Computed values

| crystal | system | theory | remark | result |
|---|---|---|---|---|
| TiN(111) with a mixed O/OH termination (O:OH = 2:1) filling all sites of the next N layer | surface O atom (bonded to 3 Ti, and to Hf of the adsorbate; 0.2 Å above the adsorbate-free surface's top heavy atom) beside intact adsorbed HfBr4, adsorbate coverage of 1.08 per nm² | r²SCAN+rVV10 | an idealized termination | shortest bond length O-Ti 2.15 Å; longest bond length O-Ti 2.16 Å; bond length O-Hf (to the adsorbate) 2.02 Å |
| clean anatase TiO2(001) surface | surface O atom (bonded to 3 Ti; 2.5 Å below the surface's top heavy atom; one of 9 alike) | r²SCAN+rVV10 | the real surface's full reconstruction is left out | shortest bond length O-Ti 1.92 Å; longest bond length O-Ti 1.93 Å |